formula & symmetry & theory & result & measured \\
\hline
ZnIn2SnN4 & Pmn21, #31 & DFT-r2SCAN & theoretical density 6.72 g/cm³; E_compound − E_competing phases 6 meV atom⁻¹; cohesive energy (E_coh) 3.67 eV per atom & - \\
LiSrMoN3 & Pna21, #33 & DFT-r2SCAN & theoretical density 4.04 g/cm³; E_compound − E_competing phases -27 meV atom⁻¹; cohesive energy (E_coh) 4.82 eV per atom & - \\
Rb2Mg2W3O12 & P213, #198 & DFT-r2SCAN & theoretical density 5.04 g/cm³; E_compound − E_competing phases 12 meV atom⁻¹; cohesive energy (E_coh) 5.85 eV per atom & - \\
Rb3As2Cl9 & P-3m1, #164 & r2SCAN+rVV10 & theoretical density 3.11 g/cm³; E_compound − E_competing phases -35 meV atom⁻¹; cohesive energy (E_coh) 3.01 eV per atom & - \\
GaTeI & P-3m1, #164 & r2SCAN+D4 & theoretical density 5.09 g/cm³; E_compound − E_competing phases 21 meV atom⁻¹ & GaTeI (phase not stated): density 4.75 g/cm³ \\
LiNbO3-type ZnTiO3 & R3c, #161 & DFT-r2SCAN & theoretical density 5.22 g/cm³; E_compound − E_competing phases 35 meV atom⁻¹; cohesive energy (E_coh) 5.56 eV per atom & ZnTiO3 (R-3): density 5.16 g/cm³ \\
ScZrTi2Ni2 & Pmc21 & DFT-r2SCAN & theoretical density 5.77 g/cm³; E_compound − E_competing phases 3 meV atom⁻¹; cohesive energy (E_coh) 5.06 eV per atom; N(EF) 0.61 per eV per atom & - \\
NbAs2S2 & R3m, #160 & r2SCAN+D3 & theoretical density 4.99 g/cm³; E_compound − E_competing phases 13 meV atom⁻¹; N(EF) 0.54 per eV per atom & - \\
TlAsF6 & R-3, #148 & DFT-r2SCAN & theoretical density 5.39 g/cm³; E_compound − E_competing phases -176 meV atom⁻¹; cohesive energy (E_coh) 3.61 eV per atom & - \\
NaCa2Cu3Sb3 & P6322, #182 & DFT-r2SCAN & theoretical density 5.15 g/cm³; E_compound − E_competing phases 17 meV atom⁻¹; cohesive energy (E_coh) 3.34 eV per atom; N(EF) 0.19 per eV per atom & - \\
Ti2B2C & P63/mmc & DFT-PBEsol & theoretical density 4.77 g/cm³; N(EF) 0.10 per eV per atom & - \\
PoS2 & R-3m & r2SCAN+D4 & theoretical density 5.64 g/cm³; E_compound − E_competing phases -59 meV atom⁻¹ & - \\
ZnBeCl4 & I-4 & DFT-r2SCAN & theoretical density 2.56 g/cm³; E_compound − E_competing phases 1 meV atom⁻¹; cohesive energy (E_coh) 3.26 eV per atom & - \\
Tl2MgBr4 & I4/mmm & r2SCAN+rVV10 & theoretical density 5.64 g/cm³; E_compound − E_competing phases 50 meV atom⁻¹; cohesive energy (E_coh) 3.02 eV per atom & - \\
Tl2Cu2Sn3Se8 & C2/m, #12 & DFT-r2SCAN & theoretical density 5.90 g/cm³; E_compound − E_competing phases 26 meV atom⁻¹; cohesive energy (E_coh) 3.20 eV per atom & - \\
RhCuH2 & P-4m2, #115 & DFT-r2SCAN & theoretical density 8.51 g/cm³; E_compound − E_competing phases 33 meV atom⁻¹; cohesive energy (E_coh) 3.49 eV per atom; N(EF) 0.18 per eV per atom & - \\
Ti2IrH2 & I4/mmm, #139 & DFT-r2SCAN & theoretical density 9.45 g/cm³; E_compound − E_competing phases 0 meV atom⁻¹; cohesive energy (E_coh) 4.94 eV per atom; N(EF) 0.46 per eV per atom & - \\
TaTe & P63/m, #176 & optB86b-vdW & theoretical density 9.25 g/cm³; N(EF) 1.041 per eV per atom & - \\
Pb3Ti2Br4 & P-3m1, #164 & optB86b-vdW & theoretical density 7.45 g/cm³; E_compound − E_competing phases 66 meV atom⁻¹; N(EF) 0.32 per eV per atom & - \\
Cs2NaInBr6 & Fm-3m & r2SCAN+rVV10 & theoretical density 4.35 g/cm³; E_compound − E_competing phases 2 meV atom⁻¹; cohesive energy (E_coh) 3.07 eV per atom & - \\
FePSe & P21/c, #14 & DFT-r2SCAN & theoretical density 6.36 g/cm³; E_compound − E_competing phases 121 meV atom⁻¹; cohesive energy (E_coh) 3.79 eV per atom & density 6.2 g/cm³ (arsenopyrite type, 298 K, X-ray density) \\
Mg2Ir3Ge & P63/mmc, #194 & DFT-PBEsol & theoretical density 12.21 g/cm³; N(EF) 0.70 per eV per atom & - \\
CNI & R3m & r2SCAN+rVV10 & theoretical density 3.40 g/cm³; E_compound − E_competing phases 602 meV atom⁻¹; cohesive energy (E_coh) 4.07 eV per atom & - \\
LiNiN & P-6m2, #187 & DFT-PBE & theoretical density 3.38 g/cm³; E_compound − E_competing phases 212 meV atom⁻¹; cohesive energy (E_coh) 3.94 eV per atom; N(EF) 0.50 per eV per atom & - \\